Simulation summary

Within PBEsol, the band of the bend of SiH bonded to three Si (mixed with the rock of BH2 bonded to Si; 7 modes per cell) at the reacting site after the step BH3(g) → BH2* + H* (at two bonded surface atoms (bare Si and bare Si)) on otherwise H-terminated Si(110) (cell area 1.3 nm²) (remark: not checked against measurements; the product may have lower forms; rough, from few k-points) is found to have an IR intensity per cell summed over both in-plane directions of 1700 km/mol.

Within r2SCAN+rVV10, the band of the antisymmetric N-H stretch of hydrogen-bonded NH2 bonded to Si (the lower in wavenumber of 2 such; 3 modes per cell) at the reacting site after the step N-MoF5* + NH3 → N-MoF4(NH2)* + HF (earlier: MoF6 binds at N-H and loses F as HF; one surface proton had also moved) on β-Si3N4(0001) with NH2 and NH coverages of 6.0 and 6.0 nm⁻² (cell area 1.5 nm²) (remark: such values missed their lab check in r2SCAN+rVV10; the product may have lower forms) is found to have an intensity-weighted average harmonic wavenumber of 3568 1/cm and a harmonic band position after H → D exchange of 2627 1/cm.

Within r2SCAN + one-dimensional multiphonon theory with HSE06 coupling, substitutional As on the Si site in alpha-quartz SiO2 (M_tot = 1 μ_B at q = 0, M_tot = 0 μ_B at q = -1) (remark: one charge is never the lowest (negative U); other routes probably dominate; such values missed their lab check badly, and real capture can be far faster) is found to have a direct nonradiative multiphonon hole capture cross section at room temperature, initial charge state -1 of 1.3e-19 cm².

A Ga atom (bonded to 4 O at 1.81 to 1.88 Å) in indium gallium oxide (amorphous, 1 In per 1 Ga) (melt-quench model no. 2, without defects) was studied in r2SCAN with semicore states (remark: such values missed their lab check; a learned potential made the glass), where its ⁷¹Ga NMR quadrupolar coupling parameter C_Q equals 16.2 MHz.

Within DD-PBE0, oxygen interstitial defect in a-In-Ga-O, In/Ga = 1/2 (at a site where it rests at charge 0 as a peroxide ion, with O bonded to Ga at 1.95 Å, In at 2.31 Å, In at 2.54 Å, and O bonded to In at 2.19 Å, In at 2.22 Å, In at 2.49 Å, Fermi level at the conduction band minimum, against ½O2) (remark: a learned potential made the glass; not checked against measurements, and a related check on crystals missed; one site in one model) is found to have a charged-state formation energy (q = 0) of 1.05 eV and a charged-state formation energy (q = -2) of -2.65 eV.

the gas-phase reaction Sb(OEt)3 + H2O → Sb(OH)(OEt)2 + EtOH was studied in PBE0-D3(BJ) (remark: not checked against measurements; the barrier from the reactants' complex may be much higher), where its ΔH^‡ at 298 K for one step, referenced to isolated reactants equals 33.0 kJ mol⁻¹ and its Eyring activation entropy of one step at 298 K and 1 bar, with separated reactants as reference equals -167 J/(mol K).

Substitutional Ge on the Ga site paired with the H interstitial in wurtzite GaN (lowest-energy configuration for each charge state) was studied in DD-r2SCAN (remark: not checked against measurements), where its V_rel (q = 0) equals 1.8 Å^3, its slope of the defect formation energy versus biaxial strain in the (001) plane (tensile positive) for charge state 0 equals -1 meV/%, its minimum ∂E_form/∂ε over orientations, uniaxial tension along [100] with lateral relaxation, charge state 0 equals -16 meV/% and its strain sensitivity of the defect formation energy under [100] uniaxial tensile stress, signed maximum over orientations (q = 0) equals 8 meV/%.

Within HSE06 on r2SCAN geometries, an extra Ca atom in organosilicate glass (SiCOH) with CH2 as a quarter of its bridges (charge +2, mean over cells) (remark: not checked against measurements; the glass is a bond-switching model) is found to have a barrier to diffuse 10 Å from its lowest-energy site of 1.52 eV.